Compound, Symmetry, Case, Functional, Result
Hf2SnO6, P-3m1, -, GW (G0W0@PBE), calculated VBM–CBM gap 3.9 eV
nickel cobalt oxide NiCoO2, R-3m, at the lattice parameters of PdCoO2, GGA-PBEsol, max. atomic spin moment ms 0.007 μ_B
In5N2P3, Imm2, -, GGA-PBEsol, longest P–X distance (X = first-shell neighbor) 2.553 Å
ordered WS1.75Se0.25, Pm, -1.6% equibiaxial strain in (001), HSE06@PBE, calculated VBM–CBM gap 1.3 eV
scandium gallium nitride Sc2GaN3, P-3m1, at the lattice parameters of Sc2AlN3, GGA-PBEsol, calculated VBM–CBM gap 0.7 eV
Mg3Cd, P63/mmc, -, revPBE+D3(BJ), average volume per atom 20 Å3/atom
Co3Pt2Ni3, Pm, -, GGA-PBEsol, average volume per atom 12 Å3/atom
trigonal tellurium, -, -, MS2, lowest zone-center optical phonon frequency (negative if imaginary) 86.99 1/cm